Calculated properties

Formula	Symmetry	System	Method	Remark	Result
Mg3ZnO4	P4/mmm	(110) surface, 10.7 Å film	DFT-PBE	-	average nearest-neighbor distance 2.117 Å; vertical distance between the film's topmost and bottommost nuclei 8.733 Å; closest atom–atom distance 2.093 Å
InGa5Se6	Cm	sheet, 1 layer	r2SCAN+D3(BJ)	-	average nearest-neighbor distance 2.464 Å; z_max − z_min of the atomic positions 4.848 Å; a-axis length 6.576 Å
iron dichloride	P4_2/mnm	(100) surface, 14.8-Å-thick slab	DFT-PBE	not the ground state	average nearest-neighbor distance 2.418 Å; vertical distance between the film's topmost and bottommost nuclei 14.40 Å; closest atom–atom distance 2.365 Å
beta-tungsten diphosphide	-	(010) surface, 11.1-Å-thick slab	DFT (LDA)	-	average nearest-neighbor distance 2.267 Å; vertical distance between the film's topmost and bottommost nuclei 10.10 Å; closest atom–atom distance 2.140 Å
Bi2Sb2S3Te3	Cm	2D form, 1-layer slab	PBE+D3(BJ)	-	average nearest-neighbor distance 2.796 Å; z_max − z_min of the atomic positions 7.396 Å; a-axis length 4.111 Å; unit cell dimension b 7.122 Å
hafnium(IV) oxide	Pbca	(001) surface, 10.1-Å-thick slab	DFT-r2SCAN	-	average nearest-neighbor distance 2.034 Å; vertical distance between the film's topmost and bottommost nuclei 9.295 Å; closest atom–atom distance 1.946 Å
Cu2Al3	P-3m1	(10-11) surface, 8.8-Å-thick slab	DFT-PBE	-	average nearest-neighbor distance 2.484 Å; vertical distance between the film's topmost and bottommost nuclei 7.244 Å; closest atom–atom distance 2.472 Å
cubic cobalt monogermanide	-	(001) surface, 7.0-Å-thick slab	DFT-PBE	-	average nearest-neighbor distance 2.358 Å; vertical distance between the film's topmost and bottommost nuclei 5.507 Å; closest atom–atom distance 2.325 Å